Calculated properties

Within PBE+D3(BJ), trigonal Zn2PCl in P3m1, #156 (biaxially strained by +1% in the (0001) plane) is found to have a unit-cell edge length a of 3.999 Å, a unit cell dimension c of 6.504 Å, a mass density of 3.635 g/cc, an average nearest-neighbor distance of 2.350 Å, a d_min(Zn–first shell) of 2.257 Å and a d_max from Zn to its first coordination shell of 2.569 Å. Within DFT (PBEsol), monoclinic ordered CuGa0.5Al0.5O2 in C2/m, #12 is found to have a ΔH_f of -1.7 eV atom⁻¹.